Computed values

Q: What does r2SCAN+rVV10//rev-vdW-DF2 give for CoF* -> Co* + F* on Co/Si-terminated CoSi2 (110) (remark: this method puts whole depositions too far uphill)?
A: The ΔE of reaction with adsorbates at infinite separation is -2.10 eV.

Task: estimate the PBEsol ΔSCF on r2SCAN+rVV10 geometries result for an F atom (bonded to Si, and to Hf of the surface) of intact adsorbed SiMe3F on am-HfO2 with a surface OH concentration of 6.7 per nm² (coverage 0.84 per nm²) (remark: its lab check passed, but had no case like this; one small patch, and a learned potential made the glass).
Answer: E_B(F 1s) (adsorbate-free surface E_vac = 0, calibrated to one experimental line) 691.45 eV

Q: What does DFT-r2SCAN give for a Zn atom (bonded to 4 O; 2.41 Å from the defect) at interstitial H (charge -1; as a hydroxyl; nearest metals Zn at 2.2 Å, In at 2.4 Å, Zn at 2.4 Å, Zn at 2.7 Å and Zn at 3.0 Å) in amorphous In-Ga-Zn oxide (In:Ga:Zn = 1:1:2) (remark: not checked against measurements; a learned potential made the glass; it may ionize in a larger cell; metals trap two of the electrons, and in HSE06 such forms are almost never as stable as charge +1; without the cell's charged background, about 0.2 eV higher per unit of positive charge; with the core hole its sign may differ)?
A: The initial-state Zn 1s core-level binding energy shift relative to the Zn average in the defect-free film is -0.28 eV and the change in the atom's initial-state Zn 1s binding energy on introducing the defect is -0.01 eV.

Q: What does DD-r2SCAN give for Co replacing Ti in anatase (titania) (net spin 3 μB at charge +2 and 2 μB at charge +1, in a metastable form at charge +1) (remark: the same atoms are lower as another defect; the spin is unsure; the carrier changes its orbital on the way; the host also self-traps holes; from an extrapolated curve; such barriers missed their lab check, and real ones can be far lower)?
A: The classical barrier for hole capture at charge state +1 (configuration-coordinate diagram) is 0.04 eV.

Task: estimate the r2SCAN with semicore states result for an O atom (bonded to 4 In at 2.09 to 2.30 Å) (the higher in coupling of 2 such) in a-InGaZnO (In:Ga:Zn = 10:1:1) (defect-free, quenched sample 6) (remark: such values missed their lab check; a learned potential made the glass).
Answer: ¹⁷O C_Q 2.88 MHz

Q: What does DFT-HSE06 give for a vacant O site neighboring Cu replacing Zn in wurtzite zinc(II) oxide [No. 186] (charge 0, spin 1/2, about Cs symmetry, nucleus: O with 1 Cu at 1.95 Å and 3 Zn at 1.97 to 2.00 Å, 1.95 Å from the atom with the most spin, mean of 2 alike) (remark: this charge is never the stable one)?
A: The oxygen-17 hyperfine interaction tensor eigenvalue closest to zero is -4.48 MHz, the ¹⁷O principal hyperfine coupling constant (middle by magnitude) is -5.11 MHz, the ¹⁷O principal hyperfine coupling constant (largest in magnitude) is -32.7 MHz and the core contribution to the ¹⁷O Fermi contact term is 7.19 MHz.

Q: What does rev-vdW-DF2 on r2SCAN+rVV10 geometries give for Nb adatom on a free-standing 1T-PtSe2 monolayer with a nearest-neighbour Se divacancy across the layer, one vacancy in the top and one in the bottom face (remark: the same calculation in r2SCAN+rVV10 missed its lab check; may not be converged)?
A: The transition-state energy for penetration relative to the free atom is -6.26 eV.

Task: estimate the HSE06 on r2SCAN geometries result for cleavage fracture on (110) planes in BeTe (beryllium telluride) [No. 216] (cut between atomic planes 2.00 Å apart, with Be and Te outermost on both sides) (remark: not checked against measurements).
Answer: relaxed W_sep (1×1 cell, total for the two surfaces) 0.895 J m⁻²

Task: estimate the LAK on r2SCAN geometries result for an In atom (bonded to 6 O at 2.10 to 2.50 Å) in a-InGaZnO (In:Ga:Zn = 1:4:1) (defect-free, quenched sample 8) (remark: such values missed their lab check, which had only other elements; a learned potential made the glass).
Answer: ¹¹⁵In quadrupolar coupling constant C_Q -186 MHz

Task: estimate the r2SCAN on HSE06 geometries result for Be on B's site next to C on N's site in BN [F-43m] (charge -1, spin 1/2, about C3v symmetry, nucleus: B with 1 C at 1.55 Å and 3 N at 1.57 to 1.59 Å, 1.55 Å from the atom with the most spin, mean of 3 alike).
Answer: nuclear quadrupole coupling constant of ¹¹B -1.59 MHz and net spin within the atom's Voronoi cell 0.002 electrons

Q: What does DD-PBE0 on HSE06 geometries give for Ca on Ga's site next to Fe on Ga's site in wurtzite GaN [P63mc] (charge -1, spin 5/2, about Cs symmetry, nucleus: Ga with 4 N at 1.95 to 1.96 Å, 3.16 Å from the atom with the most spin) (remark: the isotropic part lacks core polarization)?
A: The A_iso(⁶⁹Ga) is 6.75 MHz and the Ga-69 dipolar hyperfine constant A_dip (A∥ = A_iso + 2A_dip) is 0.86 MHz.

Task: estimate the ωB97M-V/SMD//B3LYP-D4 result for Si(NH2)3-NH2 (silicon nitride cluster model) + H2F3⁻ in water at the first intermediate of Si-N cleavage (3 further explicit waters, etchant at 1 mol/L, associative path; at this point: adduct).
Answer: Si-N WBO (bond to leaving group) 0.41, central Si atomic charge (IAO) 1.77 e, IAO charge on the leaving N -0.78 e and Si-F Wiberg bond order (new bond) 0.48

Task: estimate the r2SCAN-D4/SMD//B3LYP-D4 result for the aqueous cleavage of the Si-Si bond of Si(SiH3)F2-SiH3 (a cluster model of silicon) by F⁻ (4 further explicit waters, etchant at 1 mol/L, associative path) (remark: this method missed its lab check).
Answer: effective activation Gibbs energy at 25 °C (maximum rise above the lowest preceding minimum, reactants included) 59.4 kJ/mol and base-10 logarithm of the per-bond Eyring rate in s⁻¹ at 25 °C and an etchant concentration of 1 mol L⁻¹ 2.4

Task: estimate the PBEsol ΔSCF on HSE06 geometries result for a Ga atom (bonded to 5 O at 1.81 to 2.09 Å; 2.5 Å from the defect's centre; 0.1 Å into the β-Ga2O3 from the interface) at interstitial H (charge +1; 0.1 Å into the amorphous Al2O3 from the interface) in a stack of amorphous Al2O3 on the (-201) surface of β-Ga2O3 (remark: atoms' shifts narrowly missed their lab check; one small model of the interface; the glass has partly ordered).
Answer: defect-induced shift in the Ga 2p binding energy of the same atom 0.72 eV, initial-state contribution to the Ga 2p core-level shift relative to the same atom without the defect 0.72 eV and final-state term of ΔE_B(Ga 2p) relative to the same atom in the defect-free model 0.00 eV

Q: What does ωB97M-V/C-PCM//B3LYP-D4 give for Cd–S bond oxidation in Cd(OH)(H2O)2-SH (CdS cluster model) by aqueous H2O2 (3 further explicit waters, etchant at 1 mol/L, multistep oxidation) (remark: this method missed its lab check; probably too high, as this functional overestimates saddles with a long O-O bond; includes the metal's uptake of water; the metal may hold too few waters)?
A: The Gibbs free energy of TS2 (S–O bond formation, Cd–S and O–O bond cleavage, H transfer) relative to the separated reactants at 25 °C is 112.0 kJ/mol.

Task: estimate the DFT-PBEsol result for an isolated [110] nanowire with a diameter of 1.74 nm, made of CoAl (cobalt monoaluminide) [No. 221] (84 atoms per repeat, as Al42Co42) (remark: not checked against measurements).
Answer: energy per atom relative to the bulk crystal at 0 K 0.476 eV atom⁻¹ and (E − E_bulk)/A at 0 K (A the nominal surface area) 2.94 J m⁻²

Task: estimate the LDA on r2SCAN+rVV10 geometries result for the TiN/o-Hf0.5Zr0.5O2/TiN stack in short circuit ((001)-oriented Pca2_1 film, Ti-terminated (111) electrodes) (8 cation planes thick, ordered alloy, rock-salt TiN strained to fit the film, abrupt single-domain model, polarization counted from cubic fluorite, with Ru in place of the metal of the electrode's first plane at its top interface, polarized away from the top interface) (remark: not checked against measurements; the film became distorted at an interface).
Answer: E_z in the film (+z along the out-of-plane polarization) -4.8 MV/cm

Task: estimate the HSE06-D3(BJ)//r2SCAN+rVV10 result for the etch step F(g) → F (on its neighbour Si), with the surface's Si-Si parted (the first reaction of F• near the Ge-Si back bond of (*Si)2(*SiF)GeF; Ge in place of the reacting Si atom) on Si(100)-(2×1), with one F on each dimer atom (1.18 nm² cell) (remark: not checked against measurements).
Answer: E(product) − E(separated reactants) -3.18 eV

Q: What does DFT-r2SCAN give for a H interstitial neighboring Cl replacing S in zinc-blende ZnS [No. 216] (charge 0, C2v symmetry, local vibrational mode: the highest of 4, an asymmetric Zn-H-Zn stretch) (remark: rough, as the stretch pulls hard on its neighbours)?
A: The H→D isotope shift of the defect's harmonic vibrational frequency is -475.2 cm⁻¹ and the harmonic isotopic frequency ratio ω_H/ω_D (D substituted for the H atom of the defect) is 1.408.

Q: What does DFT-r2SCAN give for N on Si's site near the interface of SiO2 on Si(001) (model 2) (8.3 Å into the Si from interface 1) (remark: one site in one model; the same calculation in HSE06 missed its lab check)?
A: The defect level (+1/0) above E_V of silicon is 0.08 eV and the defect level (0/-1) above E_V of silicon is 0.67 eV.

Task: estimate the DFT-r2SCAN result for S substituting for Si near the interface of HfO2/SiO2 on Si0.75Ge0.25(001) pseudomorphically strained to Si (2.5 Å into the Si0.75Ge0.25 from interface 1, the upper (001) face of Si0.75Ge0.25 against SiO2) (remark: one site in one model; one charge is only metastable; includes a wider rearrangement of the stack; the same calculation in HSE06 missed its lab check).
Answer: thermodynamic charge transition level ε(+2/+1) referenced to the Si0.75Ge0.25 valence band maximum -0.13 eV

Task: estimate the DFT-r2SCAN result for vacancy-mediated Mg diffusion in Ni2Si (dinickel silicide) [No. 62] (on Ni's site, paired with a vacancy of Ni, axes b < a < c) (remark: this method missed its lab check).
Answer: extrinsic diffusion activation energy (fixed vacancy concentration) 1.29 eV

Task: estimate the DFT-r2SCAN result for Ag replacing Al in PtAl2 (platinum dialuminide) [No. 225] (rich limits set by the pure elements or spontaneous vacancies, ignoring other compounds) (remark: not checked against measurements).
Answer: solution energy of Ag under Pt-rich conditions, relative to bulk Ag 0.29 eV and solution energy of Ag under Al-rich conditions, relative to bulk Ag 1.74 eV

Task: estimate the HISS result for a Si dangling bond (backed by three O) with added CH3 near the interface of SiO2 on Si0.75Ge0.25(110) strained to Si (4.3 Å into the amorphous SiO2 from interface 2) (remark: one site in one model; shallow levels aren't counted; a lower structure may be missing).
Answer: stable charge state q for E_F anywhere in the Si0.75Ge0.25 band gap 0.00 e